Crystal	Space group	Case	Functional	Remark	Result
LiF(100)	-	top Li atom (originally bonded to 5 F) carrying 1 en (en = ethylenediamine), 1.18 nm² cell	r2SCAN+rVV10	-	Bader charge of the Li atom 0.91 e; total Bader charge of the ligands 0.01 e; outward displacement of the Li atom 0.22 Å; length of the Li atom's shortest bond to the surface 1.96 Å; number of the Li atom's remaining bonds to the surface 5
ZrO2	P42/nmc	Li on Zr's site	r2SCAN	this charge state isn't settled	Bader charge of the Li atom (defect charge +3) 0.90 e; Bader charge of the Li atom (defect charge 0) 0.91 e
InAl7N8	Cm	Li on Al's site, an ordered alloy, on the 2a site with 4 N neighbours at a mean 1.91 Å	r2SCAN	this charge state isn't settled	Bader charge of the Li atom (defect charge +4) 0.88 e; Bader charge of the Li atom (defect charge +3) 0.87 e; Bader charge of the Li atom (defect charge +2) 0.87 e; Bader charge of the Li atom (defect charge -2) 0.87 e